Mg3HgO4 (Cmmm) was studied in hybrid DFT (HSE06), where its calculated bandgap equals 2.14 eV.

C$_{14}$H$_{12}$FNO$_2$ (Pc) was studied in r2SCAN+rVV10, where its electron DOS mass m$_{de}$ equals 15 m₀, its electron effective density of states (Nc) at 300 K equals 1.5e+21 cm⁻³, its energy separation to the next conduction band equals 0.00 eV, its hole mass equals 14 m₀, its hole density-of-states effective mass equals 9.1 m₀ and its effective DOS N$_v$ (T = 300 K) equals 6.9e+20 cm⁻³.